Calculated properties

RuIrO4 (P-421m), neutral Ir vacancy, 24-atom cell, from the pure elements / DFT-PBEsol / formation energy 2.68 eV
strontium iridium oxide SrIrO₃ (Cmcm), neutral Ir monovacancy, 30-atom cell, chemical potentials of the pure elements / MACE-MPA-0 (machine-learned potential) / formation energy 1.53 eV